rev-vdW-DF2 gives the reaction AlH3(N(CH3)3)* → AlH2(N(CH3)3)* + H* on Al-terminated Al3Ti(110) precovered with 3.6 N(CH3)2 per nm² (1.4 nm² cell) (remark: the layer rearranges into a higher form than its reference, and a lower one may exist) a Al-H distance in the transition state (breaking bond) of 2.20 Å, a magnitude of the transition state's imaginary frequency (rigid slab) of 489 cm-1, a net Bader charge on the adsorbate in the transition state of -1.17 e and a zero-point correction to the forward barrier of -0.05 eV.